Simulation summary

| Formula | Symmetry | Theory | Compression modulus [GPa] |
|---|---|---|---|
| Ti₃Ge₂Si₄ | C222, #21 | SevenNet-l3i5 (machine-learned potential) | 139 |